Within r2SCAN+rVV10, Cs3InI4 in Cmmm is found to have an electron density of states mass of 1.4 m_e, an effective density of conduction states at 300 K of 4.2e+19 per cm³, a distance to the next conduction band of 0.61 eV, a hole mass of 3.6 m_e, a hole density of states mass of 7.1 m_e and an effective density of valence states at 300 K of 4.7e+20 per cm³.

TlS3Cl in P-1 was studied in r2SCAN+rVV10, where its electron density of states mass equals 1.9 m_e, its effective density of conduction states at 300 K equals 6.8e+19 per cm³, its distance to the next conduction band equals 0.10 eV, its hole mass equals 1.5 m_e, its hole density of states mass equals 3.9 m_e and its effective density of valence states at 300 K equals 1.9e+20 per cm³.

Within r²SCAN, Yb4Ge3O9F6 in Cmcm, orthorhombic is found to have an electron density of states mass of 21 m_e, an effective density of conduction states at 300 K of 2.4e+21 per cm³, a distance to the next conduction band of its spin of 0.00 eV, a distance to the conduction bottom of the other spin of 3.78 eV, a hole density of states mass of 14 m_e and an effective density of valence states at 300 K of 1.3e+21 per cm³.

Within r²SCAN, BaAgGaF6 in P312, trigonal is found to have an electron density of states mass of 0.58 m_e, an effective density of conduction states at 300 K of 1.1e+19 per cm³, a distance to the next conduction band of 3.06 eV, a hole density of states mass of 39 m_e, an effective density of valence states at 300 K of 6.1e+21 per cm³ and a distance to the next valence band of 0.00 eV.

Within r2SCAN+rVV10, Na6MnTe4 in P63mc is found to have an electron density of states mass of 0.34 m_e, an effective density of conduction states at 300 K of 5e+18 per cm³, a distance to the next conduction band of its spin of 0.19 eV, a hole mass of 1.7 m_e, a hole density of states mass of 1.8 m_e and an effective density of valence states at 300 K of 6e+19 per cm³.

Within r2SCAN+rVV10, Na4Ge2Te5 in P-1, triclinic is found to have an electron density of states mass of 1.6 m_e, an effective density of conduction states at 300 K of 5.3e+19 per cm³, a distance to the next conduction band of 0.13 eV, a hole mass of 1.5 m_e, a hole density of states mass of 2.7 m_e and an effective density of valence states at 300 K of 1.1e+20 per cm³.

CuHfF6 in C2/m, monoclinic was studied in r²SCAN, where its electron density of states mass equals 32 m_e, its effective density of conduction states at 300 K equals 4.5e+21 per cm³, its distance to the next conduction band of its spin equals 4.05 eV, its hole mass equals 41 m_e, its hole density of states mass equals 18 m_e and its effective density of valence states at 300 K equals 2e+21 per cm³.

Rb2Mo2O7 in P-1, triclinic was studied in r²SCAN, where its electron density of states mass equals 10 m_e, its effective density of conduction states at 300 K equals 8.2e+20 per cm³, its distance to the next conduction band equals 0.08 eV, its hole mass equals 14 m_e, its hole density of states mass equals 12 m_e and its effective density of valence states at 300 K equals 1.1e+21 per cm³.